Computed values

Q: What does HSEsol give for a W-for-U substitution in Ba2UCoO6 in Fm-3m, cubic (1 in 4) (remark: doubtful)?
A: The average DOS within approximately ±0.4 eV of the Fermi level is 0.106 states/eV per atom and the spin polarization near the Fermi level is -100 %.

Q: What does MS2 give for a neutral Ca interstitial in Ca4Mg3 in R-3 (28-atom cell)?
A: The average DOS within approximately ±0.4 eV of the Fermi level is 0.813 states/eV per atom.